Simulation summary

When WMoS3Se [P3m1] is calculated with GFN1-xTB (tight binding), the cell volume per atom is 17.7 Å3/atom.
We ran PBE0@PBE on Ba2CdO3 [C2/c] and found that its calculated Eg^dir is 4.316 eV.
When Cd4SnS3Te2 [I4mm] is calculated with PET-OMat-S (machine-learned potential), the formation enthalpy is -0.35 eV/atom.
In the lab, unstrained ZrC (Fm-3m) shows a shear modulus of 166 GPa (polycrystal, 298 K) and a Young's modulus of 400 GPa (298 K). When ZrC [F-43m] (on the lattice of SnC) is calculated with PET-MAD-S 1.6 (machine-learned potential), the Voigt–Reuss–Hill shear modulus is 48.03 GPa, the VRH-averaged elastic modulus E is 131.0 GPa, the elastic stiffness coefficient c11 is 200.3 GPa, the elastic stiffness coefficient c12 is 139.7 GPa and the elastic stiffness coefficient c44 is 65.38 GPa.
We ran DFT (PBE) on Pt8GeSi3 [P2/m] and found that its formation enthalpy is -0.58 eV/atom.
When WMoS4 [P-6m2] (+1.5% biaxial strain in the (0001) plane) is calculated with optB88-vdW (remark: without LO-TO splitting), the ω_max(Γ) is 444 cm^-1.
We ran PBE+D3(BJ) on Cu2PI [P-6m2] and found that its formation enthalpy is 0.27 eV/atom.
Experimentally, AlN (P63mc) at ambient pressure has an electronic permittivity of 4.6 and a refractive index of 2.15 (infrared). When wurtzite AlN [P63mc] (at 12 GPa) is calculated with r²SCAN+D4, the lowest optical-branch frequency at the BZ center (negative for an imaginary mode) is 250.0 cm^-1, the ε∞ (isotropic average) is 4.116, the orientationally averaged refractive index in the long-wavelength limit is 2.029 and the ne − no is 0.049.